First-principles data

crystal & functional & remark & electronic reaction energy [eV] & reaction free energy with each gas at 1 bar (200 °C) [eV] & reaction free energy with each gas at 1 bar (300 °C) [eV] & reaction free energy with each gas at 1 bar (400 °C) [eV] \\
\hline
reaction 3 Pt(CH2CHCH2)2(g) + SiH2Cl2(g) → Pt3Si(s) + 3 CH3CHCH2(g) + 3/2 C2H4(g) + 3 C2H2(g) + 2 HCl(g) & rev-vdW-DF2 & this method missed its lab check, putting depositions too far uphill & 2.14 & -2.48 & -3.37 & -4.25 \\
reaction Ir(CH2CHCH2)(CO)3(g) + AlI3(g) + 1/2 H2(g) → IrAl(s) + CH3CHCH2(g) + 3 CO(g) + 3/2 I2(g) & optB88-vdW//rev-vdW-DF2 & this method missed its lab check, putting depositions too far uphill & 2.30 & 0.27 & -0.14 & -0.53 \\
reaction TiCpCl3(g) + 3/2 [AlI3]2(g) + 9/2 H2(g) → TiAl(s) + AlCp(g) + AlCl3(g) + 9 HI(g) & RPBE//rev-vdW-DF2 & this method missed its lab check, putting depositions too far uphill & 10.42 & 7.13 & 6.53 & 5.94 \\
reaction Ti(C6H6)2(g) + 3 [Al(CH3)2Cl]2(g) + 9/2 H2(g) → Al3Ti(s) + 3 Al(CH3)Cl2(g) + 2 C6H6(g) + 9 CH4(g) & RPBE//rev-vdW-DF2 & this method missed its lab check, putting depositions too far uphill & -4.97 & -7.68 & -8.35 & -8.98 \\